* H_i close to the Si(110)–SiO2 boundary, 7.7 Å into Si from interface 1, 2 Si bonds at q = +1, 1 Si bonds at q = -1: HISS (remark: one site in one model; shallow levels aren't counted) stable charge with the Fermi level at the VBM of Si 1 e, stable charge with the Fermi level at the CBM of Si -1 e